At the B3LYP-D4/C-PCM with no outer waters level, the dication [Mn(NH3)(H2O)6]²⁺ in water (pentagonal bipyramidal, sextet) shows a bond length from Mn to ammonia of 2.205 Å, a shortest bond length from Mn to water of 2.208 Å and a longest bond length from Mn to water of 2.433 Å.